* RbSiO (I4/mmm): PBEsol volume 25 Å3/atom
* ZnAgAs (P63mc, no. 186): PET-OMat-S (machine-learned potential) (remark: doubtful: the cell is unstable against strain in DFT) second-order elastic constant C11 76.23 GPa, second-order elastic constant C12 108.0 GPa, second-order elastic constant C13 28.59 GPa, second-order elastic constant C33 59.72 GPa, second-order elastic constant C44 15.98 GPa